gaseous InH(NMe3), name: hydrido(trimethylamine)indium | binary-encounter-Bethe (BEB) theory on G0W0 levels//ωB97X-D3(BJ) (remark: not checked against measurements) | Maxwell-averaged electron ionisation rate coefficient ⟨σv⟩ at Te = 2 eV 1.5e-15 m³/s | Maxwell-averaged electron ionisation rate coefficient ⟨σv⟩ at Te = 3 eV 7.5e-15 m³/s | Maxwell-averaged electron ionisation rate coefficient ⟨σv⟩ at Te = 5 eV 3.3e-14 m³/s | Maxwell-averaged electron ionisation rate coefficient ⟨σv⟩ at Te = 10 eV 1.4e-13 m³/s
gaseous 1,2,4,5-C6H2F4, name: 1,2,4,5-tetrafluorobenzene | binary-encounter-Bethe (BEB) theory on G0W0 levels//ωB97X-D3(BJ) (remark: not checked against measurements) | Maxwell-averaged electron ionisation rate coefficient ⟨σv⟩ at Te = 2 eV 2.3e-16 m³/s | Maxwell-averaged electron ionisation rate coefficient ⟨σv⟩ at Te = 3 eV 1.9e-15 m³/s | Maxwell-averaged electron ionisation rate coefficient ⟨σv⟩ at Te = 5 eV 1.3e-14 m³/s | Maxwell-averaged electron ionisation rate coefficient ⟨σv⟩ at Te = 10 eV 8.1e-14 m³/s
gaseous PH2(SH), name: (sulfanyl)phosphine | binary-encounter-Bethe (BEB) theory on G0W0 levels//ωB97X-D3(BJ) (remark: not checked against measurements) | Maxwell-averaged electron ionisation rate coefficient ⟨σv⟩ at Te = 2 eV 3.3e-16 m³/s | Maxwell-averaged electron ionisation rate coefficient ⟨σv⟩ at Te = 3 eV 2.6e-15 m³/s | Maxwell-averaged electron ionisation rate coefficient ⟨σv⟩ at Te = 5 eV 1.5e-14 m³/s | Maxwell-averaged electron ionisation rate coefficient ⟨σv⟩ at Te = 10 eV 7.3e-14 m³/s
gaseous CrO2(NMe2)2, name: bis(dimethylamido)dioxochromium | binary-encounter-Bethe (BEB) theory on Hartree-Fock orbitals with an ωB97M-V threshold (remark: not checked against measurements; its ionization threshold is unsure) | Maxwell-averaged electron ionisation rate coefficient ⟨σv⟩ at Te = 2 eV 5e-16 m³/s | Maxwell-averaged electron ionisation rate coefficient ⟨σv⟩ at Te = 3 eV 3.4e-15 m³/s | Maxwell-averaged electron ionisation rate coefficient ⟨σv⟩ at Te = 5 eV 2.1e-14 m³/s | Maxwell-averaged electron ionisation rate coefficient ⟨σv⟩ at Te = 10 eV 1.2e-13 m³/s
gaseous SnF(OH)2, name: fluorodihydroxotin | binary-encounter-Bethe (BEB) theory on G0W0 levels//ωB97X-D3(BJ) (remark: not checked against measurements) | Maxwell-averaged electron ionisation rate coefficient ⟨σv⟩ at Te = 2 eV 1.2e-16 m³/s | Maxwell-averaged electron ionisation rate coefficient ⟨σv⟩ at Te = 3 eV 1.2e-15 m³/s | Maxwell-averaged electron ionisation rate coefficient ⟨σv⟩ at Te = 5 eV 9e-15 m³/s | Maxwell-averaged electron ionisation rate coefficient ⟨σv⟩ at Te = 10 eV 5.2e-14 m³/s
gaseous ZrF4(NH3), name: amminetetrafluorozirconium | binary-encounter-Bethe (BEB) theory on G0W0 levels//ωB97X-D3(BJ) (remark: not checked against measurements) | Maxwell-averaged electron ionisation rate coefficient ⟨σv⟩ at Te = 2 eV 4.7e-17 m³/s | Maxwell-averaged electron ionisation rate coefficient ⟨σv⟩ at Te = 3 eV 7.2e-16 m³/s | Maxwell-averaged electron ionisation rate coefficient ⟨σv⟩ at Te = 5 eV 7.4e-15 m³/s | Maxwell-averaged electron ionisation rate coefficient ⟨σv⟩ at Te = 10 eV 5.4e-14 m³/s
gaseous Ga(SiMe3)Cl2, name: dichloro(trimethylsilyl)gallium | binary-encounter-Bethe (BEB) theory on G0W0 levels//ωB97X-D3(BJ) (remark: not checked against measurements) | Maxwell-averaged electron ionisation rate coefficient ⟨σv⟩ at Te = 2 eV 4.9e-16 m³/s | Maxwell-averaged electron ionisation rate coefficient ⟨σv⟩ at Te = 3 eV 4.4e-15 m³/s | Maxwell-averaged electron ionisation rate coefficient ⟨σv⟩ at Te = 5 eV 3.1e-14 m³/s | Maxwell-averaged electron ionisation rate coefficient ⟨σv⟩ at Te = 10 eV 1.6e-13 m³/s
gaseous Si(OMe)2(OtBu), name: (tert-butoxo)dimethoxosilicon | binary-encounter-Bethe (BEB) theory on G0W0 levels//ωB97X-D3(BJ) (remark: not checked against measurements) | Maxwell-averaged electron ionisation rate coefficient ⟨σv⟩ at Te = 2 eV 5.8e-16 m³/s | Maxwell-averaged electron ionisation rate coefficient ⟨σv⟩ at Te = 3 eV 4.5e-15 m³/s | Maxwell-averaged electron ionisation rate coefficient ⟨σv⟩ at Te = 5 eV 3.1e-14 m³/s | Maxwell-averaged electron ionisation rate coefficient ⟨σv⟩ at Te = 10 eV 1.7e-13 m³/s
gaseous TiCp(OH)2, name: (cyclopentadienyl)dihydroxotitanium | binary-encounter-Bethe (BEB) theory on G0W0 levels//ωB97X-D3(BJ) (remark: not checked against measurements) | Maxwell-averaged electron ionisation rate coefficient ⟨σv⟩ at Te = 2 eV 7.4e-16 m³/s | Maxwell-averaged electron ionisation rate coefficient ⟨σv⟩ at Te = 3 eV 5e-15 m³/s | Maxwell-averaged electron ionisation rate coefficient ⟨σv⟩ at Te = 5 eV 2.9e-14 m³/s | Maxwell-averaged electron ionisation rate coefficient ⟨σv⟩ at Te = 10 eV 1.4e-13 m³/s
gaseous TaCl3I, name: trichloroiodotantalum | binary-encounter-Bethe (BEB) theory on G0W0 levels//ωB97X-D3(BJ) (remark: not checked against measurements) | Maxwell-averaged electron ionisation rate coefficient ⟨σv⟩ at Te = 2 eV 7.8e-16 m³/s | Maxwell-averaged electron ionisation rate coefficient ⟨σv⟩ at Te = 3 eV 5.6e-15 m³/s | Maxwell-averaged electron ionisation rate coefficient ⟨σv⟩ at Te = 5 eV 3.4e-14 m³/s | Maxwell-averaged electron ionisation rate coefficient ⟨σv⟩ at Te = 10 eV 1.6e-13 m³/s
gaseous TiCl3(NHtBu), name: (tert-butylamido)trichlorotitanium | binary-encounter-Bethe (BEB) theory on G0W0 levels//ωB97X-D3(BJ) (remark: not checked against measurements) | Maxwell-averaged electron ionisation rate coefficient ⟨σv⟩ at Te = 2 eV 4.7e-16 m³/s | Maxwell-averaged electron ionisation rate coefficient ⟨σv⟩ at Te = 3 eV 4.6e-15 m³/s | Maxwell-averaged electron ionisation rate coefficient ⟨σv⟩ at Te = 5 eV 3.4e-14 m³/s | Maxwell-averaged electron ionisation rate coefficient ⟨σv⟩ at Te = 10 eV 1.9e-13 m³/s
gaseous GeMe3(CH2Ph), name: (benzyl)trimethylgermane | binary-encounter-Bethe (BEB) theory on G0W0 levels//ωB97X-D3(BJ) (remark: not checked against measurements) | Maxwell-averaged electron ionisation rate coefficient ⟨σv⟩ at Te = 2 eV 1e-15 m³/s | Maxwell-averaged electron ionisation rate coefficient ⟨σv⟩ at Te = 3 eV 7.4e-15 m³/s | Maxwell-averaged electron ionisation rate coefficient ⟨σv⟩ at Te = 5 eV 4.5e-14 m³/s | Maxwell-averaged electron ionisation rate coefficient ⟨σv⟩ at Te = 10 eV 2.2e-13 m³/s
gaseous AsOF, name: fluorooxoarsenic | binary-encounter-Bethe (BEB) theory on G0W0 levels//ωB97X-D3(BJ) (remark: not checked against measurements) | Maxwell-averaged electron ionisation rate coefficient ⟨σv⟩ at Te = 2 eV 5.7e-17 m³/s | Maxwell-averaged electron ionisation rate coefficient ⟨σv⟩ at Te = 3 eV 6.4e-16 m³/s | Maxwell-averaged electron ionisation rate coefficient ⟨σv⟩ at Te = 5 eV 5.3e-15 m³/s | Maxwell-averaged electron ionisation rate coefficient ⟨σv⟩ at Te = 10 eV 3.3e-14 m³/s
gaseous IrOCl3, name: trichlorooxoiridium | binary-encounter-Bethe (BEB) theory on G0W0 levels//ωB97X-D3(BJ) (remark: not checked against measurements) | Maxwell-averaged electron ionisation rate coefficient ⟨σv⟩ at Te = 2 eV 3.2e-16 m³/s | Maxwell-averaged electron ionisation rate coefficient ⟨σv⟩ at Te = 3 eV 2.9e-15 m³/s | Maxwell-averaged electron ionisation rate coefficient ⟨σv⟩ at Te = 5 eV 2.1e-14 m³/s | Maxwell-averaged electron ionisation rate coefficient ⟨σv⟩ at Te = 10 eV 1.1e-13 m³/s
gaseous TeMe(NiPr2), name: (diisopropylamido)(methyl)tellurium | binary-encounter-Bethe (BEB) theory on Hartree-Fock orbitals with an ωB97M-V threshold (remark: not checked against measurements) | Maxwell-averaged electron ionisation rate coefficient ⟨σv⟩ at Te = 2 eV 1.3e-15 m³/s | Maxwell-averaged electron ionisation rate coefficient ⟨σv⟩ at Te = 3 eV 7.6e-15 m³/s | Maxwell-averaged electron ionisation rate coefficient ⟨σv⟩ at Te = 5 eV 4.1e-14 m³/s | Maxwell-averaged electron ionisation rate coefficient ⟨σv⟩ at Te = 10 eV 1.9e-13 m³/s
gaseous Fe(C2H4)(CO)3, name: tricarbonyl(ethylene)iron | binary-encounter-Bethe (BEB) theory on G0W0 levels//ωB97X-D3(BJ) (remark: not checked against measurements; a ground state's spin is unsure) | Maxwell-averaged electron ionisation rate coefficient ⟨σv⟩ at Te = 2 eV 7.2e-16 m³/s | Maxwell-averaged electron ionisation rate coefficient ⟨σv⟩ at Te = 3 eV 4.2e-15 m³/s | Maxwell-averaged electron ionisation rate coefficient ⟨σv⟩ at Te = 5 eV 2.4e-14 m³/s | Maxwell-averaged electron ionisation rate coefficient ⟨σv⟩ at Te = 10 eV 1.2e-13 m³/s